Calculations on BaLa$_4$Y$_4$ in I4/mmm, no. 139 with DFT (PBEsol) yield a density of 5.679 g/cm³, a mean distance to the nearest neighbour of 3.547 Å, a lattice constant a of 10.88 Å, a lattice constant c of 5.176 Å and a mean distance from the La site to its 12 nearest neighbours of 3.618 Å.
Calculations on Ce2AgAuSi2 in P3m1 with DFT (PBEsol) yield a density of 8.397 g/cm³, a mean distance to the nearest neighbour of 2.719 Å, a lattice constant a of 4.323 Å, a lattice constant c of 7.836 Å and a mean distance from the Si site to its 3 nearest neighbours of 2.496 Å.